{"formula": "CaPdSe2O6", "sg": "C2/c", "xc": "HSE", "density [g/cm³]": 4.435, "mean distance to the nearest neighbour [Å]": 1.802, "lattice constant a [Å]": 7.995, "lattice constant b [Å]": 5.177, "lattice constant c [Å]": 14.50, "β of the conventional cell [°]": 92.25}
{"formula": "Co3P (tricobalt phosphide)", "sg": "I-4", "xc": "GGA-PBEsol", "density [g/cm³]": 8.352, "mean distance to the nearest neighbour [Å]": 2.192, "lattice constant a [Å]": 8.761, "lattice constant c [Å]": 4.305, "mean distance from the Co site to its first shell of neighbours [Å]": 2.504}
{"formula": "CuCd2Sn3O6", "sg": "P4mm", "xc": "r²SCAN+rVV10", "density [g/cm³]": 6.363, "mean distance to the nearest neighbour [Å]": 2.142, "lattice constant a [Å]": 3.867, "lattice constant c [Å]": 12.93, "mean distance from the Cu site to its 4 nearest neighbours [Å]": 1.947}
{"formula": "CaO6Cl2", "sg": "C2/c", "lab value": "CaO6Cl2 (monoclinic): density = 2.711 g/cm³", "xc": "r²SCAN", "density [g/cm³]": 2.707, "mean distance to the nearest neighbour [Å]": 1.605, "lattice constant a [Å]": 11.13, "lattice constant b [Å]": 7.533, "lattice constant c [Å]": 7.690, "β of the conventional cell [°]": 128.0}